Calculated properties

We ran r²SCAN on a (1 1 0)-oriented MoV surface (Fd-3m, cubic) (t_film = 10.8 Å) and found that its near-Fermi-level density of states (DOS, window half-width ≈ 0.2 eV) is 0.935 states/eV per atom.